Computed values

DFT (PBEsol) gives a (111)-oriented surface of L12 trinickel silicide (thickness t = 4.0 Å) (remark: doubtful: it includes the strain energy of another functional's geometry) a surface formation energy of 2.20 J/m2.
DFT-LDA predicts that a (001)-oriented surface of CoB (cobalt monoboride) (Pnma, no. 62) (thickness t = 7.8 Å) has a density of states at the Fermi level of 0.669 states/eV per atom.
HSE06 hybrid DFT predicts that Zr2HfSiO8 (Cmm2) has a computed largest gap near E_F of 4.144 eV and a computed HOMO-LUMO gap of 4.144 eV.
SevenNet-0+D3(BJ) (machine-learned potential) gives CsRbSnBr2I4 (Cm, no. 8) a volume of 40.0 A^3/atom.
DFT (PBEsol) predicts that a neutral vacant zirconium site (site 2 of 2) in HfZr2TiO8 (Pm, no. 6) (pure-element reservoirs, 24-atom supercell) has an E_form of 16.72 eV.
DFT (PBEsol) predicts that tetragonal WSi2 (I4/mmm) has an electronic DOS in a window of about ±0.4 eV centered on the Fermi energy of 0.132 states/eV per atom.
r2SCAN meta-GGA predicts that a (010)-oriented surface of LiAg3Pd2H4 (Amm2, no. 38) (thickness t = 4.6 Å) has an electronic DOS in a window of about ±0.2 eV centered on the Fermi energy of 0.114 states/eV per atom.
DFT (PBEsol) predicts that Zn substituting for Al (site 1 of 3) in LiCu3Al4O8 (C2) (1 in 8) has a unit-cell edge length a of 7.566 angstrom, a b-axis lattice constant of 7.492 angstrom, a unit-cell parameter c of 6.380 angstrom, an average bond length at the dopant site (4 nearest neighbors) of 1.990 angstrom and a relative change in volume per atom of 0.358 %.
r2SCAN meta-GGA predicts that a neutral vacant aluminum site (next to 3 P and 1 Sb) in Al3PAsSb (P3m1, no. 156) (pure-element reservoirs, 24-atom supercell) has an E_form of 3.88 eV.
DFT (PBE) gives cadmium on the indium site in ordered Sc0.5In0.5N (P4/mmm, no. 123) (substituted fraction x = 1/8) (remark: doubtful) a total spin moment m_s of the cell of 0.000 Bohr magnetons and a largest atomic spin magnetic moment of 0.000 Bohr magnetons.
r2SCAN meta-GGA gives Ag4BrCl3 (P-43m) a heat of formation of -0.57 eV atom⁻¹.
r2SCAN meta-GGA predicts that a (111)-oriented surface of L12 Ni3Pd (thickness t = 4.2 Å) has a work function Φ of 4.98 eV.